r2SCAN+rVV10 predicts that Al$_{0.65}$Ti$_{0.19}$La$_{0.16}$O$_{1.59}$ glass (remark: a learned potential made the glass; this method failed its lab check; its conductivities tend to be low) has a Allen-Feldman thermal conductivity (600 K) of 1.33 W/(m K).